Simulation summary

We ran TPSS on ordered MgAs0.5P3.5 in P1 (-3% uniaxial strain along [001]) and found that its calculated band gap Eg is 0.4 eV. When Sr2Ni2As2N in C2/m (+1% uniaxial strain along [001]) is calculated with r²SCAN+rVV10, the calculated band gap Eg is 0.0 eV.